Computed values

r2SCAN predicts that LuNi₃S₄ [No. 223] (nonmagnetic calculation) has a bulk modulus B_0 of 117 GPa. PBE predicts that Ti₂OsPd [No. 123] has a cell volume per atom of 15.4 Å³/atom. HSE06 predicts that Cu₃BS₃ [No. 161] has a calculated E_g^dir of 2.17 eV, a theoretical density of 4.11 g/cm^3 and a decomposition energy (negative if stable) of 47 meV atom⁻¹. r2SCANh predicts that Ba₂SiSe₄ [No. 11] has a calculated E_g^dir of 3.44 eV, a theoretical density of 4.76 g/cm^3 and a decomposition energy (negative if stable) of -82 meV atom⁻¹. Experimentally, Ba2SiSe4 (P21/m) has a density of 4.9 g/cm³ (monoclinic, calculated from X-ray cell). r2SCAN+rVV10 gives Cs₂LiAsS₄ [No. 70] a cell volume per atom of 30.4 Å³/atom. r2SCAN gives K₇Mn₂O₆I₃ [No. 174] an E_f of -1.84 eV atom⁻¹. r2SCAN predicts that CaCu₂Ge [No. 194] has an E_f of -0.30 eV atom⁻¹. PBE gives LiBa₂IrGe₂ [No. 4] a theoretical density of 6.22 g/cm^3, a cohesive energy per atom of 3.86 eV atom⁻¹ and a DOS at E_F of 0.35 per eV per atom.